We ran r2SCAN on a (010)-oriented surface of Ba₃O₂Te (No. 71) (remark: on (010), next to Ba and O) and found that its adsorption energy ΔE_ads of H₂ dissociated into neighboring fragments, calculated with r2SCAN is -0.97 eV.
When the (001) surface of NaCaIr2O6 (Pmmn) is calculated with r2SCAN (remark: on (001), next to O), the adsorption energy ΔE_ads of H₂ dissociated into neighboring fragments, calculated with r2SCAN is -1.18 eV.
We ran r2SCAN on the (001) surface of Rb3Cr7O12 (C2/m) (remark: on (001), next to Cr, O and Rb) and found that its adsorption energy ΔE_ads of H₂ dissociated into neighboring fragments, calculated with r2SCAN is -0.50 eV.
When a (001)-oriented surface of NaTi₂W₄Bi₂ (No. 139) is calculated with r2SCAN (remark: on (001), next to Na), the adsorption energy ΔE_ads of H₂ dissociated into neighboring fragments, calculated with r2SCAN is 1.18 eV.
We ran r2SCAN on a (112)-oriented surface of NaYSnO₄ (No. 62) (remark: on (112), next to O and Y) and found that its adsorption energy ΔE_ads of H₂ dissociated into neighboring fragments, calculated with r2SCAN is -0.69 eV.
We ran r2SCAN on a (001)-oriented surface of NiCu₁₀ZnGe₄ (No. 11) (remark: on (001), next to Cu, Ni and Zn) and found that its adsorption energy ΔE_ads of H₂ dissociated into neighboring fragments, calculated with r2SCAN is -0.15 eV.
We ran r2SCAN on a (0001)-oriented surface of MgRh₂Sn₂ (No. 164) (remark: on (0001), next to Rh) and found that its adsorption energy ΔE_ads of H₂ dissociated into neighboring fragments, calculated with r2SCAN is -0.37 eV.
When the (110) surface of LuMnVO4 (P4122) is calculated with r2SCAN (remark: on (110), next to Mn and O), the adsorption energy ΔE_ads of H₂ dissociated into neighboring fragments, calculated with r2SCAN is 0.12 eV.